1. HfO2 (Pca21), Sc on Hf's site next to Ta on Hf's site, charge -1, spin 1/2, about C1 symmetry, nucleus: Hf with 7 O at 2.03 to 2.26 Å, 3.41 Å from the atom with the most spin: DD-PBE0 on HSE06 geometries (remark: the electron may be partly the host's own) integrated spin magnetization in the atom's Voronoi volume 0.007 electrons